Computed values

Crystal  Case  Method  net unpaired spin on all aluminum atoms combined [electrons]  net unpaired spin on all hafnium atoms combined [electrons]  net unpaired spin on all oxygen atoms combined [electrons]  net unpaired spin on all zinc atoms combined [electrons]
corundum (Al2O3)  complex of Zn incorporated on the Al sublattice and Hf incorporated on the Al sublattice, charge state -1, total spin 1/2, approximate point group C1  r2SCAN on HSE06 geometries  0.04  0.65  0.30  0.01